Simulation summary

Crystal & Symmetry & System & Method & Remark & Result \\
\hline
ordered AlSb₀.₅As₀.₅ & P4̄m2 & S_Sb, ordered alloy & DD-RSH-CAM & this method missed its lab check & highest stable defect charge state 1 e; lowest stable charge state q 0.00 e \\
Ge4SeS3 & P-1, triclinic & substitutional Gd impurity at the Ge site, chemically ordered alloy, 2i site, 3 S neighbors, mean bond length 2.44 Å & DD-RSH-CAM & a further charge may be stable; this method missed its lab check & highest stable defect charge state 1 e; lowest stable charge state q 0.00 e \\
zinc-blende CdTe & F-43m & Sc on Cd's site & DD-RSH-CAM & a further charge may be stable; this method missed its lab check & highest stable defect charge state 1 e; lowest stable charge state q 0.00 e \\
zinc-blende BP & F-43m & Pt on B's site & HSE06 & - & highest stable defect charge state 1 e; lowest stable charge state q -1 e \\
ordered In₀.₅Al₀.₅P & P4̄m2 & Se_P & r²SCAN with HSE06 band edges & a further charge may be stable; this method missed its lab check & highest stable defect charge state 1 e; lowest stable charge state q 0.00 e \\
ordered Ga₀.₈₇₅Al₀.₁₂₅As & F4̄3m & Sr_Al, ordered alloy & HSE06 & a further charge may be stable; not checked against measurements & highest stable defect charge state 0.00 e; lowest stable charge state q -1 e \\
ordered Mg₀.₅Zn₀.₅Se & P4̄m2 & Kᵢ, ordered alloy & r²SCAN+rVV10 with HSE06 band edges & the carriers may be the host's own; a lower state may be missing; a further charge may be stable & highest stable defect charge state 1 e; lowest stable charge state q 0.00 e \\
ordered PbZr₀.₅Ti₀.₅O₃ & R3m & Pt_Pb, lattice site of multiplicity 3 and Wyckoff letter a, bonded to 9 O, bond lengths averaging 2.77 Å & r²SCAN with HSE06 band edges & a further charge may be stable & highest stable defect charge state 4 e; lowest stable charge state q 0.00 e \\
ferroelectric LiNbO₃ & - & Pd_Nb & DD-RSH-CAM & a further charge may be stable; the carriers may be the host's own; a charge may not be stable & highest stable defect charge state 5 e \\
ordered inverse spinel Zn₂SnO₄ & P4₁22 & Cᵢ & DD-RSH-CAM & a further charge may be stable; a lower state may be missing; this method missed its lab check & highest stable defect charge state 4 e; lowest stable charge state q 0.00 e \\
ordered In₀.₂₅Al₀.₇₅P & P4̄3m & C_P, ordered alloy & r²SCAN with HSE06 band edges & this method missed its lab check & highest stable defect charge state 0.00 e; lowest stable charge state q -1 e \\
ordered Ga₀.₇₅Al₀.₂₅P & P4̄3m & F_P, ordered alloy & r²SCAN with HSE06 band edges & a further charge may be stable & highest stable defect charge state 2 e \\
alpha-Bi₂Se₃ & - & Alᵢ & r²SCAN+rVV10 with HSE06 band edges & a further charge may be stable; a lower state may be missing; this method missed its lab check & highest stable defect charge state 3 e; lowest stable charge state q 0.00 e \\
ZrO₂ & P4₂/nmc & Be_Zr & HSE06 & - & highest stable defect charge state 4 e; lowest stable charge state q -2 e \\
rhombohedral LaAlO₃ & R3̄c & Mn_Al & r²SCAN with HSE06 band edges & a further charge may be stable; this method missed its lab check & highest stable defect charge state 1 e; lowest stable charge state q -1 e \\
galena (PbS) & - & Pd_Pb & DD-RSH-CAM & a further charge may be stable; this method missed its lab check & highest stable defect charge state 0.00 e; lowest stable charge state q -2 e \\